| Formula | Space group | System | Functional | Remark | Result | measured |
|---|---|---|---|---|---|---|
| S4 W1 Zr1 | P-6m2 | - | rev-vdW-DF2 | - | formation energy from the elements -1.20 eV atom⁻¹ | - |
| Al1 B3 N4 | Pmm2 | pressure: 0.5 GPa | rev-vdW-DF2 | doubtful | electron effective mass m* 0.73 m_e | - |
| As2 Ga3 P1 | P3m1 | (0001) plane strained biaxially by -1.5% | GGA-PBE | - | strain energy per atom 5.180 meV per atom; direction-averaged in-plane stress σip (positive for tension) -2.502 GPa | - |
| Nb1 P2 Ta1 | P-6 | - | PET-OMAD-S (machine-learned potential) | - | elastic constant C44 82.77 GPa | - |
| Al1 Ni2 Sb1 | P4mm | (100)-plane biaxial strain: +3%, cell clamped out of plane | GGA-PBE | - | DOS within ~0.2 eV of EF 0.436 states/eV per atom; average electron speed at the Fermi level 4.758 10⁵ m/s; direction-averaged in-plane stress σip (positive for tension) 6.810 GPa | - |
| C1 N1 Ti2 | R-3m | pressure: 10 GPa | PET-OMat-S (machine-learned potential) | - | atomic volume 9.5 Å^3/atom | - |
| GeBi4Te7 | P-3m1 | +1.2% uniaxial strain along [11-20] | rev-vdW-DF2 | - | lattice parameter a 4.394 Å; lattice parameter c 23.86 Å; density 7.445 g cm⁻³; average nearest-neighbor distance 3.082 Å; shortest Te nearest-neighbour distance 3.023 Å; d_max from Te to its first coordination shell 3.282 Å | unstrained GeBi4Te7 (hexagonal, P-3m1): a = 4.352 Å, density 7.61 g/cm³ |
| Co1 Cu1 Nb2 | Pm | - | GGA-PBE | - | atomic volume 14.6 Å^3/atom | - |
| Ba1 Hf3 O9 Sr2 | P-3m1 | - | r²SCAN | without LO-TO splitting | highest optical phonon frequency at Γ 833 cm^-1 | - |
| Co3 Cu2 | P3m1 | (0001) plane strained biaxially by +2% | PET-OMat-S (machine-learned potential) | - | atomic volume 11.5 Å^3/atom | - |
| Mn2 N2 Ni3 Pd3 | P4mm | constrained to the Pd3Ni3Zn2N2 lattice | GGA-PBE | - | magnetization M 1.00 Bohr magnetons per atom | - |
| In3 O6 Sc1 | R-3 | R-3 ordered phase, 50% dissimilar pairs | GGA-PBE | - | electron effective mass m* 0.26 m_e | - |